formula, functional, remark, thermodynamic threshold energy at 0 K [eV]
the gas-phase dissociative electron attachment e⁻ + TeCl(NEtMe) → TeCl + NEtMe⁻, r2SCAN-D4//ωB97X-D3(BJ), not checked against measurements, 1.27